Calculated properties

a Σ17(410) grain boundary in Cu with O in hole 1 and O in hole 2 by r2SCAN (VASP, on a learned potential's structure, cutoff ev: 450, mesh ang: 32) -> segregation energy per defect -1.25 eV